Q: What does HSE06-D3(BJ) on r²SCAN+rVV10 geometries give for a parallel bilayer of GaSe-type AlTe in AbbA AbbA stacking (stacking sequence read from the bottom up, capital letters denote anions) (remark: not checked against measurements; sensitive to the layer spacing, which this method didn't relax)?
A: The stacking energy relative to AbbA BccB is 129.74 meV per unit cell.

Task: estimate the HSE06-D3(BJ) on r²SCAN+rVV10 geometries result for a bilayer of GaSe-type Ga2SSe (S-Ga-Ga-Se from the bottom) on GaSe midway between AbbA BccB and AbbA CaaC stacking (atomic planes listed from the bottom, A/B/C for anions, layers strained to share one in-plane unit cell) (remark: not checked against measurements; sensitive to the layer spacing, which this method didn't relax).
Answer: stacking energy relative to AbbA BccB 22.08 meV per unit cell

Q: What does r²SCAN+rVV10 give for a parallel bilayer of GaSe-type InS in AbbA AbbA stacking (stacking sequence read from the bottom up, capital letters denote anions) (remark: not checked against measurements)?
A: The stacking energy relative to AbbA BccB is 85.18 meV per unit cell and the spacing of the atomic planes bounding the van der Waals gap is 3.768 angstrom.

Q: What does r²SCAN+rVV10 give for a bilayer of GaSe-type GaInTe2 (Te-Ga-In-Te from the bottom) with its upper layer shifted 5/12 of the cell's long diagonal from AbbA AbbA stacking (sites lettered from the bottom, anions in capitals, AbbA BccB is at 1/3) (remark: not checked against measurements)?
A: The stacking energy relative to AbbA BccB is 11.97 meV per unit cell, the spacing of the atomic planes bounding the van der Waals gap is 3.539 angstrom and the electrostatic potential difference (vacuum above minus vacuum below) is -260.7 mV.

Task: estimate the optB86b-vdW result for a parallel bilayer of GaSe-type InTe in AbbA AbbA stacking (stacking sequence read from the bottom up, capital letters denote anions) (remark: not checked against measurements; sensitive to the choice of valence shells).
Answer: stacking energy relative to AbbA BccB 110.67 meV per unit cell and spacing of the atomic planes bounding the van der Waals gap 4.120 angstrom

Task: estimate the rev-vdW-DF2 result for a bilayer of GaSe-type Ga2SeTe (Se-Ga-Ga-Te from the bottom) in AbbA AbbA stacking (stacking sequence read from the bottom up, capital letters denote anions) (remark: not checked against measurements; sensitive to the choice of valence shells).
Answer: stacking energy relative to AbbA BccB 80.99 meV per unit cell and spacing of the atomic planes bounding the van der Waals gap 4.027 angstrom